DFT results

- Pb3ZrTi2O9 (Cmm2): PBE+rVV10L (remark: doubtful: it includes the strain energy of another functional's geometry) ΔE_f -2.5 eV/atom